antiperovskite SnCo3C (Pm-3m)
functional: GGA-PBEsol
spin polarisation near the Fermi level: -8.50 %
maximum site-projected spin moment: 0.491 Bohr magnetons

Sr2CN2F2 (P-3m1)
functional: HSE06 hybrid DFT
theoretical largest spacing between adjacent energy levels near the Fermi level: 5.021 eV
theoretical HOMO-LUMO energy gap ΔEHL: 5.021 eV

wurtzite CdTe (P63mc)
functional: r2SCAN meta-GGA
a-axis lattice constant: 4.636 Å
c: 7.601 Å
measured: a = 4.57, c = 7.47 Å (hexagonal)

GaInSe3 (Cmc21), 2D sheet, 2-layer slab
functional: r2SCAN+rVV10
theoretical E_gap: 1.6 eV